First-principles data

trigonal Cu2ZrP2 in P-3m1 was studied in DFT (r2SCAN), where its volume equals 15.4 Å³/atom.